Calculations on the ligand transfer F* + Al(CH3)3 → CH3* + AlF(CH3)2, which hands CH3 to a top Si atom (originally bonded to 3 O and 1 F) on amorphous SiO₂ surface with an F coverage of 4.1 nm⁻² (1.45 nm² cell) with ωB97M-V//r2SCAN+rVV10 with a CCSD(T) cluster correction (remark: r2SCAN+rVV10 missed its lab check on barriers; one patch of a glass that a learned potential made) yield an energy barrier from the adsorbed state of 0.99 eV, a transition-state energy relative to the separated reactants of 0.37 eV, a reverse activation energy from the adsorbed products of 1.72 eV and an overall barrier including desorption (largest rise from any state to a later one) of 0.99 eV.